V3B4 [Immm, no. 71] was studied in r2SCAN, where its σ_abs/V for a small spherical nanoparticle in water at λ = 400–700 nm equals 13 μm²/μm³ and its σ_abs/V for a small spherical nanoparticle in water at λ = 700–1350 nm equals 5.3 μm²/μm³.
Na3Mn4F12 [Im-3] was studied in r2SCAN+U, where its σ_abs/V for a small spherical nanoparticle in water at λ = 400–700 nm equals 0.44 μm²/μm³ and its σ_abs/V for a small spherical nanoparticle in water at λ = 700–1350 nm equals 5.0 μm²/μm³.
Ga3MgY4 [P4/mmm, no. 123] was studied in r2SCAN, where its σ_abs/V for a small spherical nanoparticle in water at λ = 400–700 nm equals 13 μm²/μm³ and its σ_abs/V for a small spherical nanoparticle in water at λ = 700–1350 nm equals 3.3 μm²/μm³.
Within r2SCAN, La4IrPtAg2 [P2/m] is found to have a σ_abs/V for a small spherical nanoparticle in water at λ = 400–700 nm of 24 μm²/μm³ and a σ_abs/V for a small spherical nanoparticle in water at λ = 700–1350 nm of 4.6 μm²/μm³.
In3Zr10Sb3 [P-62m, no. 189] was studied in r2SCAN, where its σ_abs/V for a small spherical nanoparticle in water at λ = 400–700 nm equals 17 μm²/μm³ and its σ_abs/V for a small spherical nanoparticle in water at λ = 700–1350 nm equals 4.6 μm²/μm³.
Ni3La3Ge2 [Cmcm, no. 63] was studied in r2SCAN, where its σ_abs/V for a small spherical nanoparticle in water at λ = 400–700 nm equals 19 μm²/μm³ and its σ_abs/V for a small spherical nanoparticle in water at λ = 700–1350 nm equals 5.8 μm²/μm³.
Within r2SCAN, Ba3Pt8Sn [R3m] is found to have a σ_abs/V for a small spherical nanoparticle in water at λ = 400–700 nm of 13 μm²/μm³ and a σ_abs/V for a small spherical nanoparticle in water at λ = 700–1350 nm of 5.4 μm²/μm³.
Cu4ScTe4 [I-42m] was studied in r2SCAN, where its σ_abs/V for a small spherical nanoparticle in water at λ = 400–700 nm equals 6.6 μm²/μm³ and its σ_abs/V for a small spherical nanoparticle in water at λ = 700–1350 nm equals 5.6 μm²/μm³.
Within r2SCAN, RhIr2Pd [R-3m] is found to have a σ_abs/V for a small spherical nanoparticle in water at λ = 400–700 nm of 7.9 μm²/μm³ and a σ_abs/V for a small spherical nanoparticle in water at λ = 700–1350 nm of 1.5 μm²/μm³.
pyrite-type palladium pernitride was studied in r2SCAN, where its σ_abs/V for a small spherical nanoparticle in water at λ = 400–700 nm equals 19 μm²/μm³ and its σ_abs/V for a small spherical nanoparticle in water at λ = 700–1350 nm equals 3.5 μm²/μm³.
Within r2SCAN, IrCr [Cmmm, no. 65] is found to have a σ_abs/V for a small spherical nanoparticle in water at λ = 400–700 nm of 6.4 μm²/μm³ and a σ_abs/V for a small spherical nanoparticle in water at λ = 700–1350 nm of 3.0 μm²/μm³.
Pt2RhGe4 [R-3m, no. 166] was studied in r2SCAN, where its σ_abs/V for a small spherical nanoparticle in water at λ = 400–700 nm equals 15 μm²/μm³ and its σ_abs/V for a small spherical nanoparticle in water at λ = 700–1350 nm equals 5.4 μm²/μm³.